Calculated properties

r²SCAN gives the (001) surface of orthorhombic Sc6Ru5Sn in Immm, No. 71 (thickness t = 6.8 Å) a surface energy γ of 2.24 J/m^2.
r2SCAN+D3(BJ) gives a sheet of monoclinic ordered Hf0.75Zr0.25S0.5Se1.5 in Pm, No. 6 (2 layers thick) a theoretical min. direct gap of 0.954 eV.